Simulation summary

When a TiSi2-type TiGe₂(0 0 1) slab (8.7 Å thick film) is calculated with PET-OMat-S (machine-learned potential), the surface energy is 1.3 J/m². We ran HSE on a (311)-cut slab of YbAl₃ (about 8 Å thick, with gallium in place of the outermost aluminum) and found that its calculated band gap is 0.0 eV. When the neutral oxygen vacancy in Ta₂VO₆ (space group No. 162) (27-atom host supercell) is calculated with WC, the net spin moment of the cell is 9 μB and the largest spin moment on one atom is 2.438 μB. When a neutral Te-on-I antisite in AgIn2Te3I (space group P1) (28-atom cell) is calculated with GGA-PBEsol (remark: doubtful), the net spin moment of the cell is 0.482 μB and the largest spin moment on one atom is 0.134 μB. We ran r²SCAN on Ta₄NbW₃Ir₂ (space group No. 38) and found that its volume is 17 Å³ per atom. We ran MS-PBEl on a (001)-cut slab of Ta₂Rh₂In (approximately 8 Å thick, indexed in the ordered unit cell, with V on the outermost Ta sites) and found that its work function is 3.2 eV. When iodine replacing selenium (next to 1 Cd and 3 Mg) in MgCdZnSe₃ (space group No. 156) (on 1 of 12 sublattice sites) is calculated with HSE, the calculated widest gap near the Fermi level is 1.753 eV and the calculated gap between filled and empty levels is 0.000 eV. When a VFePt₂(1 0 0) slab (space group No. 59) (8.6 Å thick film) is calculated with r²SCAN (remark: doubtful: it includes the strain energy of another functional's geometry), the surface energy is 1.9 J/m². When the neutral scandium vacancy in ScPd₅Te (space group No. 123) (vs. pure elements, 28 atoms/cell) is calculated with r²SCAN, the formation energy is 4.2 eV. When gallium replacing silicon (site 3 of 5) in ordered Sn₀.₁₈₇₅Si₀.₃₁₂₅Ge₀.₅ (space group No. 6) (on 1 of 10 sublattice sites) is calculated with GGA-PBEsol, the density of states within about 0.4 eV of the Fermi level is 0.128 states/eV per atom. We ran GGA-PBEsol on ZrIrP (space group No. 189) and found that its elastic constant C33 is 307.1 GPa, its elastic constant C44 is 69.00 GPa, its Poisson's ratio (Hill average) is 0.346, its longitudinal speed of sound in a polycrystal is 5.436 km/s, its transverse speed of sound in a polycrystal is 2.634 km/s and its elastic Debye temperature is 356.0 K. We ran BEEF-vdW on TaMnPt2 (space group I4/mmm) and found that its density of states within about 0.2 eV of the Fermi level is 0.558 states/eV per atom, its mean Fermi velocity is 4.881 10⁵ m/s, its spin polarisation near the Fermi level is -26.58 % and its largest spin moment on one atom is 2.873 μB. When the (11-20) surface of InAu2Sb (space group R-3m) (4.2 Å film) is calculated with HISS, the work function is 4.2 eV. We ran HISS on a sheet of VSe2 (space group R3m) (3 layers) (remark: doubtful) and found that its electron affinity is 5.6 eV. When V2Rh3 (space group Immm) is calculated with MACE-MPA-0 (machine-learned potential), the volume is 14 Å³ per atom. When a Ti₂GeO₆(0 0 1) slab (space group No. 136) (4.4 Å thick film) is calculated with GGA-PBEsol, the electron affinity is 3.8 eV. When a freestanding sheet of ZrSHCl (space group No. 160) (2 ML) is calculated with rev-vdW-DF2, the cleavage energy is 0.4 J/m². We ran GGA-PBEsol on Zr₆Sn₂O (space group No. 128) and found that its density of states within about 0.4 eV of the Fermi level is 0.701 states/eV per atom. We ran HSE on La₂CrGa₆ (space group No. 225) (remark: not the ground state) and found that its spin polarisation near the Fermi level is -14.32 % and its largest spin moment on one atom is 3.628 μB. When a TiV₅(1 0 0) slab (space group No. 65) (8.6 Å thick film) is calculated with r²SCAN+D3(BJ)-ATM, the work function is 4.8 eV. When scandium replacing hafnium in Ba₂HfTe₄ (space group No. 11) (on 1 of 4 sublattice sites) is calculated with TM (remark: doubtful: it includes the strain energy of another functional's geometry), the substitution energy is -0.2 eV. We ran r²SCAN on the (001) surface of DyVO4 (space group I41/a) (5.6 Å film) (remark: doubtful: the cell isn't fully relaxed) and found that its ionization potential is 6.5 eV. When neutral lead on the selenium site (site 2 of 5) in Pb₂Sn₄Se₅Te (space group No. 156) (vs. pure elements, 36 atoms/cell) is calculated with r²SCAN+SOC (remark: doubtful: it includes the strain energy of another functional's geometry), the formation energy is 2.3 eV. We ran HSE on a ScPdAg(0 1 0) slab (space group No. 63) (13.7 Å thick film) and found that its density of states within about 0.2 eV of the Fermi level is 0.552 states/eV per atom. We ran PBEsol+DMFT on a Pd₂NiAu(1 1 0) slab (space group No. 123) (3.9 Å thick film) and found that its largest lasting moment of a d shell in the paramagnet is 0.939 μB and its largest instantaneous moment of a d shell is 1.048 μB. When a BaIrGa₂(101̄0) slab (space group No. 194) (3.7 Å thick film) is calculated with vdW-DF-cx, the density of states within about 0.2 eV of the Fermi level is 0.720 states/eV per atom. When a TiCoSi(0 1 0) slab (space group No. 11) (5.5 Å thick film) is calculated with HSE (remark: doubtful: it includes the strain energy of another functional's geometry), the surface energy is 2.9 J/m². When SrAu₂Zn₂ (space group No. 139) is calculated with GGA-PBEsol, the volume is 21 Å³ per atom. When phosphorus replacing sulfur (next to 2 Mg and 2 Zn) in MgZn₅S₃Se₃ (space group No. 8) (doped with 16.7% phosphorus) is calculated with MS2, the calculated widest gap near the Fermi level is 1.989 eV and the calculated gap between filled and empty levels is 0.000 eV. We ran HSE03 on CsCl₂ (space group No. 12) and found that its calculated smallest direct gap is 3.264 eV. We ran DFT-LDA on a Ni₂CuIn₂(101̄0) slab (space group No. 164) (3.6 Å thick film) and found that its work function is 4.4 eV. When MgCd6Se6Te (space group R3m) is calculated with HISS, the calculated widest gap near the Fermi level is 1.751 eV and the calculated gap between filled and empty levels is 1.751 eV.